We ran PBEsol on rescaled r²SCAN geometries on the substitutional Ti-Ti pair on Al sites in aluminum (Fm-3m) (3.85 Å pair in a 108-site cell, parent sites 3.99 Å apart, 4 host atoms common to both first shells) (remark: the same calculation in r2SCAN missed its lab check on indium's pairs in Cu and Ag; takes r2SCAN's k-mesh correction, which is too large for this functional) and found that its binding energy of the complex (positive if association is favoured) is 0.126 eV. We ran r²SCAN+rVV10 on K single atom + V_S(top) in free-standing 1T-TiS2 monolayer (remark: this method missed its lab check) and found that its binding energy at the global-minimum site with respect to the free atom, positive if bound is 3.40 eV, its saddle-point energy for permeation relative to the free atom is 1.42 eV, its adsorption energy at the most stable site relative to bulk K, negative if more stable than the bulk is -2.48 eV, its energy of the penetration transition state referenced to bulk K is 2.34 eV, its energy at the most stable site relative to an adatom on the pristine sheet is 0.05 eV and its energy change from an adatom on the pristine sheet to the transition state for crossing the sheet is 4.87 eV. When one Al atom on free-standing monolayer 1H-MoS2 with two neighbouring empty S columns is calculated with RPBE on r²SCAN+rVV10 geometries (remark: the same calculation in r2SCAN+rVV10 missed its lab check), the binding energy at the global-minimum site with respect to the free atom, positive if bound is 2.42 eV, the saddle-point energy for permeation relative to the free atom is -1.04 eV, the energy at the most stable site relative to an adatom on the pristine sheet is -1.43 eV and the energy change from an adatom on the pristine sheet to the transition state for crossing the sheet is -0.05 eV. When Pd single atom on pristine 1T-phase ZrS2 monolayer, free-standing is calculated with RPBE on r²SCAN+rVV10 geometries (remark: the same calculation in r2SCAN+rVV10 missed its lab check), the binding energy at the global-minimum site with respect to the free atom, positive if bound is 2.80 eV. We ran RPBE on r²SCAN+rVV10 geometries on single Y atom on freestanding pristine monolayer 1H-MoSe2 (remark: the same calculation in r2SCAN+rVV10 missed its lab check) and found that its binding energy at the global-minimum site with respect to the free atom, positive if bound is 1.40 eV and its saddle-point energy for permeation relative to the free atom is 0.72 eV. We ran RPBE on r²SCAN+rVV10 geometries on single Fe atom on free-standing monolayer 1H-WS2 with a V_WS3 vacancy complex (one W and three neighbouring S, cut from the upper face) (remark: the same calculation in r2SCAN+rVV10 missed its lab check) and found that its binding energy at the global-minimum site with respect to the free atom, positive if bound is 5.00 eV and its energy at the most stable site relative to an adatom on the pristine sheet is -3.79 eV. We ran PBEsol on rescaled r²SCAN geometries on the Rh_Cu-O_i pair in copper (Fm-3m) (supercell, N_sites = 108) (remark: not checked against measurements) and found that its binding energy E_b in the most energetically favorable arrangement identified (positive values indicate attraction) is -0.008 eV. We ran HSE06+rVV10 on r²SCAN+rVV10 geometries on Rh single atom + V_S(top) in free-standing 1T-ZrS2 monolayer (remark: the same calculation in r2SCAN+rVV10 missed its lab check) and found that its binding energy at the global-minimum site with respect to the free atom, positive if bound is 5.40 eV, its saddle-point energy for permeation relative to the free atom is -3.64 eV, its energy at the most stable site relative to an adatom on the pristine sheet is -1.18 eV and its energy change from an adatom on the pristine sheet to the transition state for crossing the sheet is 0.57 eV. We ran rev-vdW-DF2 on r²SCAN+rVV10 geometries on one Hf atom on free-standing monolayer 1T-SnS2 with two S vacancies, one in each face and as close as they can be (remark: the same calculation in r2SCAN+rVV10 missed its lab check; a lower state that displaces an atom of the sheet isn't counted) and found that its binding energy at the global-minimum site with respect to the free atom, positive if bound is 7.53 eV and its energy at the most stable site relative to an adatom on the pristine sheet is -0.66 eV. When lone Zn atom on a substrate-free h-BN monolayer with a four-atom hole left by taking out one B and its three nearest neighbours is calculated with rev-vdW-DF2 on r²SCAN+rVV10 geometries (remark: the same calculation in r2SCAN+rVV10 missed its lab check), the binding energy at the global-minimum site with respect to the free atom, positive if bound is 0.12 eV, the saddle-point energy for permeation relative to the free atom is 2.17 eV, the energy at the most stable site relative to an adatom on the pristine sheet is 0.00 eV and the energy change from an adatom on the pristine sheet to the transition state for crossing the sheet is 2.29 eV. We ran rev-vdW-DF2 on r²SCAN+rVV10 geometries on one Ta atom on free-standing monolayer h-BN with a four-atom hole (one N and its three neighbours) whose 6 rim atoms are replaced by O (remark: the same calculation in r2SCAN+rVV10 missed its lab check) and found that its binding energy at the global-minimum site with respect to the free atom, positive if bound is 1.01 eV, its saddle-point energy for permeation relative to the free atom is -0.40 eV, its energy at the most stable site relative to an adatom on the pristine sheet is -0.35 eV and its energy change from an adatom on the pristine sheet to the transition state for crossing the sheet is 0.26 eV. We ran RPBE on rev-vdW-DF2 geometries on one nickel atom on free-standing monolayer 1H-TaS2 with one tantalum vacancy (remark: the same calculation in r2SCAN+rVV10 missed its lab check) and found that its binding energy at the global-minimum site with respect to the free atom, positive if bound is 6.70 eV, its saddle-point energy for permeation relative to the free atom is -6.32 eV, its energy at the most stable site relative to an adatom on the pristine sheet is -3.25 eV and its energy change from an adatom on the pristine sheet to the transition state for crossing the sheet is -2.87 eV. When a single chlorine atom on a perfect, unsupported hexagonal SiO2 double layer is calculated with HSE06-D3(BJ) on r²SCAN+rVV10 geometries (remark: barely checked against measurements), the E_ads at the preferred site (vs. isolated atom, > 0 if bound) is 0.09 eV and the energy relative to ½ Cl2 (at its deepest site) is 1.23 eV. When single Rh atom on suspended single-layer 1H-MoS2 with one V_S in the top face is calculated with HSE06+rVV10 on r²SCAN+rVV10 geometries (remark: the same calculation in r2SCAN+rVV10 missed its lab check), the binding energy at the global-minimum site with respect to the free atom, positive if bound is 4.53 eV, the saddle-point energy for permeation relative to the free atom is 0.48 eV, the energy at the most stable site relative to an adatom on the pristine sheet is -1.89 eV and the energy change from an adatom on the pristine sheet to the transition state for crossing the sheet is 3.12 eV. We ran r²SCAN+rVV10 on Co single atom on pristine InSe monolayer, free-standing (remark: this method missed its lab check) and found that its binding energy at the global-minimum site with respect to the free atom, positive if bound is 3.04 eV, its saddle-point energy for permeation relative to the free atom is -1.79 eV, its adsorption energy at the most stable site relative to bulk Co, negative if more stable than the bulk is 1.85 eV and its energy of the penetration transition state referenced to bulk Co is 3.11 eV. We ran DFT-r2SCAN on the Ti-C pair (Ti on Ir's site and interstitial C) in Ir (Fm-3m) (108-site supercell, 4.31 Å apart, sharing 1 host neighbour, C beside 6 Ir) (remark: not checked against measurements; the interaction reaches far, so further shells and periodic images may matter) and found that its binding energy of the complex (positive if association is favoured) is 0.109 eV.